monoclinic Bi₂InSc₆S₃ in C2/m, monoclinic, fixed Sc₆InGa₂S₃ cell | DFT (r2SCAN) (remark: without LO-TO splitting) | highest optical phonon frequency at Γ 392 cm-1
face-centered cubic Zn | MACE-MPA-0 (machine-learned potential) | E − E_hcp 16.80 meV per atom
tetragonal BiSr₂Cl₂ in I4/mmm, tetragonal | DFT-PBEsol | lowest optical phonon frequency at Γ (imaginary shown as negative) 44.09 cm-1
trigonal Zn₇CaO₈ in P3m1, trigonal | DFT-PBEsol (remark: doubtful) | static relative permittivity 10
monoclinic In₄Se₅S in Cm, monoclinic, uniaxial ε_[010] = +2.4%, ε⊥ = 0 | rVV10 | computed bandgap energy 0.1 eV
cubic Fe₃S₄ in Fd3̄m, cubic, under an applied pressure of 5 GPa | DFT (r2SCAN) (remark: doubtful: the run may have ended in a false, metastable or unconverged electronic or spin state; without LO-TO splitting) | highest optical phonon frequency at Γ 403 cm-1
rhombohedral MoTa₄ in R3̄m, rhombohedral, uniaxial strain ε = +0.75% along [112̄0] | TPSS | density of states within about 0.2 eV of the Fermi energy 1.057 states/eV per atom
cubic GaCuPdIr in F4̄3m, cubic, +2% (001) biaxial strain | hybrid DFT (HSE06) | volume 14 Å³/atom
MnSc2S2Se2 in P1 | TASK | highest spin magnetic moment among all atomic sites 4.445 Bohr magnetons
tetragonal Al₂ZnSe₄ in P4̄2m, tetragonal, uniaxial strain ε = +0.75% along [110] | DFT (r2SCAN) | strain-induced change in total energy 0.381 meV per atom | uniaxial normal stress (compression negative) 0.677 GPa
monoclinic Mg₃Te₂S in Cc, monoclinic, +1.5% (001) biaxial strain | hybrid DFT (HSE06) | computed lowest direct bandgap 2.991 eV
MgRuGe2O6 in C2/m | HSE03 | volume 11 Å³/atom